Computed values

We ran r2SCAN on monoclinic Co₃PtNi₂(100) (#12) (slab thickness = 11.4 Å) and found that its work function is 4.43 eV. When cubic Y₂RuNi(110) (#225) (slab thickness = 7.1 Å) is calculated with HSEsol, the work function is 3.67 eV. When orthorhombic SrNi₂Si(100) (#59) (slab thickness = 7.9 Å) is calculated with r2SCAN, the work function is 3.29 eV. When tetragonal Pt₅NiGeSi₂(100) (#119) (slab thickness = 5.8 Å) is calculated with HSE06 (remark: doubtful: the cell's symmetry or starting geometry may have kept it from a lower structure), the work function is 4.96 eV. When cubic ScAgCuIn(110) (#216) (slab thickness = 11.5 Å) is calculated with AM05, the work function is 3.84 eV. We ran r²SCAN+D3(BJ) on a sheet of monoclinic Sb₃Se₄ (#12) (1-layer-thick film) and found that its work function is 4.61 eV. When a (100) film of CaAu₂Si₂ (ca. 11 Å thick, outermost gold exchanged for silver) is calculated with PBEsol+D3, the work function is 4.32 eV. We ran HISS on monoclinic FePt₂Ni₈(100) (#12) (slab thickness = 18.5 Å) (remark: doubtful: the cells may be in different spin or electronic states, so their differences needn't come from the stated change) and found that its work function is 4.75 eV. We ran PBEsol on orthorhombic Hf₂Zr₃Rh₃(010) (#71) (slab thickness = 11.7 Å) and found that its work function is 4.05 eV. We ran LDA on orthorhombic SrAuP(010) (#36) (slab thickness = 11.5 Å) and found that its work function is 4.17 eV. We ran LDA on tetragonal Mg₂NiAg(110) (#123) (slab thickness = 6.5 Å) and found that its work function is 4.15 eV. We ran vdW-DF-cx on hexagonal HfNi₆Ge₆(10-11) (#191) (slab thickness = 7.6 Å) and found that its work function is 4.58 eV.